Simulation summary

Compound; Symmetry; System; Method; Emission width at 300 K (electron capture at charge +1) [eV]
monoclinic ordered BeSiAs1.5P0.5; #5; O replacing P; r²SCAN with HSE06 band edges; 0.32